Calculated properties

r2SCAN on HSE06 geometries predicts that Ga-site B in hexagonal GaN (charge +1, spin 1/2, about C3v symmetry, nucleus: Ga with 4 N at 1.95 Å, 4.35 Å from the atom with the most spin, mean of 6 alike) has an e²qQ/h for ⁶⁹Ga of 1.45 MHz and a ∫(ρ↑ − ρ↓) dV over the atom's Voronoi cell of 0.001 electrons.
DD-PBE0 on HSE06 geometries gives As on O's site in β-Ga2O3 (C2/m) (charge +2, spin 1/2, on the O site with 3 Ga at a mean 1.91 Å, about C1 symmetry, nucleus: Ga with 3 O at 1.80 to 1.84 Å and 1 As at 2.31 Å, 2.31 Å from the atom with the most spin) (remark: this charge is never the stable one) an e²qQ/h for ⁶⁹Ga of 22.6 MHz and a ∫(ρ↑ − ρ↓) dV over the atom's Voronoi cell of 0.005 electrons.
HSE06 gives a vacancy of In in InGaZnO4 (P2/m) (Ga and Zn ordered in rows, charge -2, spin 1/2, on the In site with 6 O at a mean 2.19 Å, about Cs symmetry, nucleus: Ga with 5 O at 1.87 to 2.17 Å, 4.8 Å from the atom with the most spin, mean of 2 alike) an e²qQ/h for ⁶⁹Ga of 8.53 MHz, a η$_{EFG}$ of 0.73 and a ∫(ρ↑ − ρ↓) dV over the atom's Voronoi cell of 0.000 electrons.